W_Ti in Ti2CrN3 in P-3m1, #164 (12.5% W substitution) was studied in DFT-PBE, where its N(E) within ~0.4 eV of EF equals 0.422 states/eV per atom, its spin polarisation of the electronic states near the Fermi level equals 3.44 %, its total spin moment per cell equals 10.32 μ_B and its largest atomic spin magnetic moment equals 2.470 μ_B.

Sn_Ga in In3GaBr3 in Pm-3m, #221 (substituted fraction x = 1/4) was studied in DFT-PBE (remark: doubtful), where its N(E) within ~0.4 eV of EF equals 0.285 states/eV per atom.

HfZr4TiN6 in Cm, #8 was studied in optB88-vdW, where its N(E) within ~0.4 eV of EF equals 0.311 states/eV per atom.

P_C (next to 4 Si) in ordered Sn0.5Si1.5GeC in R3m, #160 (12.5% P substitution) was studied in DFT-PBE, where its N(E) within ~0.4 eV of EF equals 0.121 states/eV per atom.

ordered TiTa0.5Nb0.5Ru2 in P4/mmm, #123 was studied in DFT-r2SCAN, where its N(E) within ~0.4 eV of EF equals 0.715 states/eV per atom.

Within PBE+D3(BJ), N_S (next to 3 Mo) in TaMoS4 in P-6m2, #187 (substituted fraction x = 1/16) is found to have a N(E) within ~0.4 eV of EF of 0.377 states/eV per atom.

Va_Ge[0] in ordered Ge0.125Si0.875 in R3, #146 (32 atoms per supercell) was studied in GFN1-xTB (tight binding), where its N(E) within ~0.4 eV of EF equals 0.288 states/eV per atom.

Within DFT (LDA), ordered Hf2ZrAl0.5Ga0.5 in Pmm2, #25 is found to have a N(E) within ~0.4 eV of EF of 0.904 states/eV per atom and an E_mix (ref. Hf2ZrAl and Hf2ZrGa, both Pmm2) of 1.270 meV per atom.